| Formula | Symmetry | Theory | Result |
|---|---|---|---|
| Ba$_{2}$HfTaO$_{6}$ | Fm$\bar{3}$m | PET-OMAD-S (machine-learned potential) | Hill shear modulus 98.29 GPa; Young's modulus E in the Hill approximation 249.5 GPa; c$_{11}$ 361.4 GPa; c$_{12}$ 89.78 GPa; c$_{44}$ 78.99 GPa; polycrystalline Poisson's ratio ν (Hill average) 0.269 |
| ScAlSi$_{2}$O$_{7}$ | C2 | MACE-MPA-0 (machine-learned potential) | Hill shear modulus 73.67 GPa; Young's modulus E in the Hill approximation 192.7 GPa; polycrystalline Poisson's ratio ν (Hill average) 0.307; polycrystalline P-wave velocity 8.870 km/s; polycrystalline transverse sound velocity 4.676 km/s; θ$_{D}$ from elastic constants 705.1 K |